According to ωB97M-V//ωB97X-D3(BJ), gaseous Nb(O)Me3 (name: trimethyloxoniobium) has a niobium 4d content of the orbital containing the added electron in the relaxed negative ion of 79 %, a hydrogen 1s content of the orbital containing the added electron in the relaxed negative ion of 7 %, a carbon 2p content of the orbital containing the added electron in the relaxed negative ion of 5 % and a √⟨r²⟩ of the excess-electron orbital at the anion's equilibrium structure of 1.6 Å.
According to ωB97M-V//ωB97X-D3(BJ), gaseous NbCl (name: niobium monochloride) (remark: a ground state's spin is unsure) has a niobium 4d content of the orbital containing the added electron in the relaxed negative ion of 85 %, a chlorine 3p content of the orbital containing the added electron in the relaxed negative ion of 6 %, a weight of the relaxed anion's excess-electron orbital outside the span of the occupied free-atom shells of 9 % and a √⟨r²⟩ of the excess-electron orbital at the anion's equilibrium structure of 1.6 Å.